Simulation summary

Hf2ZnSb3(110) [P-4m2, No. 115] by r2SCAN -> electron work function 4.46 eV
Y2Cu17 [R-3m], (10-11) surface by r2SCAN -> electron work function 3.99 eV
Y4CuTe3(201) [Cmmm, No. 65] by r2SCAN -> electron work function 3.17 eV
rock-salt scandium monoselenide(001) by r2SCAN -> electron work function 3.11 eV
Ti3WC4(01-18) [R-3m, No. 166] by PBEsol -> electron work function 4.06 eV
CaRhBi [Pnma], (101) surface by r2SCAN+rVV10 -> electron work function 3.22 eV
La2Al7(20-3) [C2/m, No. 12] by r2SCAN -> electron work function 3.56 eV
WC-type molybdenum mononitride(0001) by r2SCAN -> electron work function 5.80 eV; vs lab value: MoN (phase not stated): work function 5.33 eV (capacitor top electrode material)
SrPd5(21-30) [P6/mmm, No. 191] by r2SCAN -> electron work function 3.83 eV
Fe3ZnSb8(10-1) [P2/m, No. 10] by r2SCAN -> electron work function 4.59 eV
Ga2AsSe(101) [P4/mmm, No. 123] by PBEsol -> electron work function 4.51 eV
Nb5Mo(30-1) [C2/m, No. 12] by r2SCAN -> electron work function 4.56 eV
PrAl2Si2(10-13) [P-3m1, No. 164] by r2SCAN -> electron work function 4.18 eV
Sc3Si5(20-21) [P-62m, No. 189] by r2SCAN+rVV10 -> electron work function 4.08 eV
YB [R-3m], (0001) surface by r2SCAN -> electron work function 3.72 eV
dititanium carbide(10-17) [R-3m, No. 166] by r2SCAN -> electron work function 3.60 eV
Ta3Al2Si4 [C2], (201) surface by r2SCAN -> electron work function 4.37 eV
L21 Ni2MnGa(331) by r2SCAN -> electron work function 4.37 eV
A15 Nb3Si(211) by PBEsol -> electron work function 3.87 eV
Pd5InAs(112) [P4/mmm, No. 123] by r2SCAN -> electron work function 4.73 eV
MoNiP(111) [Pnma, No. 62], no spin by r2SCAN -> electron work function 4.42 eV
Y2AlTe(010) [Cmcm, No. 63] by r2SCAN+rVV10 -> electron work function 3.62 eV
NpTe3(010) [Cmcm, No. 63] by r2SCAN+rVV10 -> electron work function 5.04 eV
TmPdGa2 [Cmcm], (021) surface by r2SCAN -> electron work function 3.69 eV
LaGdO2(10-17) [R-3m, No. 166] by r2SCAN -> electron work function 2.57 eV
ZrNi3Ge2 [C2/m], (11-3) surface, no spin by r2SCAN+rVV10 -> electron work function 4.66 eV
B20 iron monogermanide(201) by r2SCAN -> electron work function 4.47 eV
Y2Zr3Ge4 [P21/c], (30-2) surface by r2SCAN+rVV10 -> electron work function 3.66 eV
Ca3Tl2Ge3(012) [Pnma, No. 62] by r2SCAN -> electron work function 3.45 eV
SrZnBi2(101) [I4/mmm, No. 139] by r2SCAN+rVV10 -> electron work function 3.81 eV
NbNiB(010) [Cmcm, No. 63], no spin by r2SCAN -> electron work function 4.96 eV
MnTiSe4(001) [P2/m, No. 10] by r2SCAN+rVV10 -> electron work function 5.54 eV